First-principles data

Formula  Space group  Case  Theory  Remark  Result
TiVO4  I41md  (100) surface, 9.7 Å film  TM  doubtful: it includes the strain energy of another functional's geometry  E_surf 0.72 J/m^2
ordered Hf₀.₅Zr₀.₅S₀.₅Se₁.₅  Cm  freestanding sheet, 3 monolayers  LDA  -  computed direct gap E_g,dir 0.453 eV
CdPbSeTe  P1  point defect Sn_Pb (next to 3 Se), 1 out of 9  HSE06  -  computed max. energy gap near E_F 0.801 eV; computed energy gap between occupied and unoccupied states 0.801 eV
ordered GaTe₀.₆₂₅S₀.₃₇₅  P3m1  point defect N_S (site 2 of 3), 1 out of 9  r2SCAN+D3(BJ)  -  substitution energy 2.99 eV
AuPt₂Sr₄  R3̄m  (0001)-oriented surface, t_film = 8.5 Å  SCAN+rVV10  -  DOS within ~0.2 eV of E_F 0.444 states/eV per atom
MgSnSi2O6  R3  sheet, 3 layers  r2SCAN+D3(BJ)  -  conduction-band effective mass 1.18 m0
Fe₃La₂  P3̄m1  -  PBEsol  -  DOS within ~0.2 eV of E_F 1.084 states/eV per atom; DOS spin polarization near E_F 12.06 %; polycrystalline shear modulus in the Voigt-Reuss-Hill approximation 16.20 GPa; polycrystalline Young's modulus (Hill) 41.69 GPa; single-crystal elastic constant C11 111.6 GPa; single-crystal elastic constant C12 39.69 GPa
Ca2Pd6As3  P-62m  (10-10) surface, 18.9 Å film  MGGAC  -  DOS within ~0.2 eV of E_F 0.303 states/eV per atom
LaIr2B2C  I4/mmm  (100) surface, 9.6 Å film  vdW-DF-cx  doubtful: it includes the strain energy of another functional's geometry  E_surf 2.52 J/m^2
Al₂Ni₂CoTi  -  (010)-oriented slab, roughly 12 angstroms thick, using the ordered phase's crystallographic axes, outermost aluminum atoms replaced by silicon  r2SCAN  -  work function φ 4.91 eV
In₃Pd₂  P3̄m1  point defect Mo_In (11-fold site), 1 out of 18  r2SCAN  -  DOS within ~0.4 eV of E_F 0.328 states/eV per atom; DOS spin polarization near E_F 5.90 %; total magnetic moment per cell 2.744 Bohr magnetons; largest atomic spin magnetic moment 2.405 Bohr magnetons
ordered Sc₄SnSe₁.₅S₁.₅  C2/m  -  HSE06  -  formation energy -1.54 eV/atom